First-principles data

crystal & space group & system & method & remark & result \\
\hline
MgSc2GeO6 & R3 & - & HISS & - & calculated smallest valence-to-conduction band gap at the same k-point 7.312 eV \\
Ta$_2$SiGe & P2/m & - & PBEsol & - & average volume per atom 15.9 Å³ per atom \\
CsInBr2 & R-3m & +2.25% biaxial strain in the (0001) plane & PBEsol & without LO-TO splitting & highest Γ-point phonon frequency 84 cm⁻¹ \\
TiAl$_7$ & Fm$\bar{3}$m & - & PBEsol & - & D(E) averaged from about 0.2 eV below to about 0.2 eV above E$_F$ 0.655 states/eV per atom; isotropic shear modulus μ (Hill approximation) 36.96 GPa; Young's modulus (Voigt–Reuss–Hill average) 98.21 GPa; C$_{11}$ 139.0 GPa; C$_{12}$ 73.70 GPa; C$_{44}$ 40.14 GPa \\
MgAl$_2$GeN$_4$ & Pm & - & PBEsol & - & bulk modulus K 176 GPa \\
stannite-type Cu$_2$HgGeS$_4$ & - & (110) in-plane biaxial strain of +0.5% & PBEsol & - & lowest zone-center optical phonon frequency (negative if imaginary) 44.69 cm⁻¹ \\
Ba$_2$Mg$_3$CdGe$_4$ & C222 & - & r2SCAN & - & speed of sound (longitudinal, polycrystalline) 4.443 km s⁻¹; transverse wave speed c$_T$ in a polycrystalline solid 2.734 km s⁻¹; elastic Debye temperature θ$_D$ 308.2 K \\
CaSnO2S & P4mm & - & RPA@r²SCAN & - & ΔH$_f$ -2.15 eV per atom \\
MgCu$_2$SiS$_3$Se & Cm & - & HISS+SOC & - & calculated smallest valence-to-conduction band gap at the same k-point 3.317 eV; directionally averaged hole effective mass (harmonic mean) 0.661 m₀; isotropic shear modulus μ (Hill approximation) 31.16 GPa; Young's modulus (Voigt–Reuss–Hill average) 82.00 GPa; polycrystalline Poisson's ratio ν (Hill average) 0.316; speed of sound (longitudinal, polycrystalline) 5.539 km s⁻¹ \\
Na$_2$CoSnI$_6$ & R3 & - & r2SCAN & doubtful & C$_{33}$ 27.18 GPa; C$_{44}$ 8.46 GPa; polycrystalline Poisson's ratio ν (Hill average) 0.324; speed of sound (longitudinal, polycrystalline) 2.530 km s⁻¹; transverse wave speed c$_T$ in a polycrystalline solid 1.291 km s⁻¹; elastic Debye temperature θ$_D$ 130.1 K \\
Mg$_2$CoCu$_3$ & R$\bar{3}$m & - & WC & - & D(E) averaged from about 0.4 eV below to about 0.4 eV above E$_F$ 0.873 states/eV per atom \\
Mg3Hf3Cu3Zn2In & Imm2 & - & PBEsol & - & mass density 8.605 g/cc; mean NN distance 2.752 angstrom; a-axis length 4.545 angstrom; unit cell dimension b 13.65 angstrom; lattice parameter c 6.500 angstrom; average distance from Zn to its 8 nearest neighbors 2.762 angstrom \\
InGaAl2N4 & Cm & - & r2SCAN & - & static relative permittivity 9.6 \\
SiCl$_3$ & R$\bar{3}$ & - & PBEsol+D3 & - & lowest zone-center optical phonon frequency (negative if imaginary) 39.75 cm⁻¹ \\
Rb2CaCdF6 & Fm-3m & - & r2SCAN & - & calculated smallest valence-to-conduction band gap at the same k-point 6.281 eV \\
LaY$_3$O$_6$ & R3 & - & vdW-DF-C09 & - & calculated smallest valence-to-conduction band gap at the same k-point 4.406 eV \\